First-principles data

Task: estimate the PBEsol result for TiGeO₄ (I4̄m2) ((1,1) superlattice).
Answer: in-plane (⊥ c) lattice thermal conductivity at room temperature 22.57 W/m·K

Task: estimate the r²SCAN result for HfS2 (I4/m) (remark: doubtful).
Answer: in-plane (⊥ c) lattice thermal conductivity at room temperature 2.647 W/m·K

Q: What does r²SCAN give for ScCu2InO4 (P-3m1) (remark: doubtful: two programs disagree under PBEsol)?
A: The in-plane (⊥ c) lattice thermal conductivity at room temperature is 19.58 W/m·K and the isotopically pure lattice thermal conductivity κ_pure at room temperature, averaged over x, y and z is 22.59 W/m·K.

Q: What does PBEsol give for Zr₃GeO₈ (I4̄2m) (remark: doubtful: two programs disagree under PBEsol)?
A: The in-plane (⊥ c) lattice thermal conductivity at room temperature is 4.447 W/m·K.

Task: estimate the PBEsol result for Mg₂Cd₃HgTe₆ (P3m1) (remark: doubtful).
Answer: in-plane (⊥ c) lattice thermal conductivity at room temperature 2.662 W/m·K